{"formula": "TiCrC2 (titanium chromium carbide)", "sg": "Fd-3m, No. 227", "xc": "r²SCAN", "remark": "doubtful: it includes the strain energy of another functional's geometry", "energy relative to the ordered R-3m structure [meV atom⁻¹]": -63.03}